When Ti4Mo3 in C2/m is calculated with r²SCAN, the shear modulus is 49.5 GPa, the Young's modulus is 135 GPa, the Poisson ratio is 0.36, the density is 7.07 g/cm³, the hydrostatic bulk modulus is 166 GPa and the universal anisotropy index is 1.6. When monoclinic ScZn11Ge in C2/m is calculated with r²SCAN, the electrons per atom (filled shells, Ge 4p) is 4.0 and the band centre from the Fermi level (filled shells, Ge 4p) is -4.45 eV. We ran HSE06 on monoclinic SrLa2Fe3O9 in P21/c and found that its theoretical band gap is 0.00 eV. We ran r2SCAN+rVV10 shifted to the HSE06 gap on orthorhombic Rb4Ta2S11 in Pca21 and found that its refractive index at 589 nm (along a) is 2.31, its refractive index at 589 nm (along b) is 2.34 and its refractive index at 589 nm (along c) is 2.41. When KCeRhS3 in P21/m is calculated with r2SCAN+rVV10, the volume is 25.2 Å³/atom. We ran r2SCAN+rVV10 on monoclinic KTiPSe5 in C2/m and found that its gap slope with pressure is -65.8 meV/GPa, its theoretical gap slope with log volume is 1.22 eV, its theoretical least direct gap slope with log volume is 2.02 eV and its hydrostatic bulk modulus is 18.5 GPa. When tetragonal AuZn2 in I4/mmm is calculated with r²SCAN, the interband ε2 (3 eV) is 13 and the interband ε2 (5 eV) is 4.1. We ran r²SCAN on orthorhombic LaMgGe2 in Pnma and found that its absorption of a small sphere in water (400 to 700 nm) is 11 μm²/μm³ and its absorption of a small sphere in water (700 to 1350 nm) is 5.9 μm²/μm³. When ScCo3C in Pm-3m is calculated with r²SCAN, the interband ε2 (0.5 eV) is 23, the interband ε2 (0.75 eV) is 21, the interband ε2 (1 eV) is 13, the interband ε2 (1.25 eV) is 12, the interband ε2 (1.5 eV) is 12 and the interband ε2 (2 eV) is 24. When tetragonal YPdAs2 in P4/nmm is calculated with r²SCAN, the nearest neighbours (Pd–As) is 2.56 Å, the nearest neighbours (As–As) is 2.85 Å and the nearest neighbours (Y–As) is 3.02 Å. We ran r2SCAN+rVV10 on tetragonal La5PS4 in I4/mmm and found that its mean Bader charge (La) is 1.61 e, its mean Bader charge (P) is -1.81 e and its mean Bader charge (S) is -1.56 e. We ran r²SCAN on tetragonal Cu3Ag in P4/mmm and found that its energy of formation is 0.08 eV/atom. When monoclinic Ag3ReI2Br6 in C2/m is calculated with r²SCAN, the mean spins with what they induce (Re) is 2 μB. When tetragonal Ca2IrGa7 in P-4m2 is calculated with r²SCAN, the mean Bader basin volume (Ca) is 14.1 Å³, the mean Bader basin volume (Ir) is 25.4 Å³ and the mean Bader basin volume (Ga) is 19.3 Å³. When monoclinic Y3Cu2In4 in C2/m is calculated with r²SCAN, the electrons per atom (filled shells, In 5p) is 2.4 and the band centre from the Fermi level (filled shells, In 5p) is -2.52 eV. We ran r²SCAN on tetragonal YSc2Pd3 in P4/mmm and found that its theoretical band gap is 0.00 eV.